Q: What does DFT (r2SCAN) give for NbTiAl10 (P312)?
A: The E_f is -0.22 eV/atom.

Q: What does DD-r2SCANH give for KYSe₂ (#164)?
A: The theoretical minimum direct band gap is 4.197 eV.

Task: estimate the DFT (PBEsol) result for VNi₂Zn (#123).
Answer: D(E) averaged from about 0.2 eV below to about 0.2 eV above E_F 0.652 states/eV per atom, Fermi-surface average of v_F 3.755 10⁵ m/s, Hill-averaged shear modulus G_H 85.54 GPa, Young's modulus (Voigt–Reuss–Hill average) 224.2 GPa, second-order elastic constant C11 335.7 GPa and second-order elastic constant C12 95.15 GPa

Task: estimate the DFT (PBEsol) result for Ga2Al2N3P (Cmm2).
Answer: Hill-averaged shear modulus G_H 82.64 GPa, Young's modulus (Voigt–Reuss–Hill average) 209.6 GPa, Poisson's ratio (Hill) 0.268, Vickers hardness predicted by an empirical model 12.48 GPa and polycrystalline P-wave velocity 7.819 km/s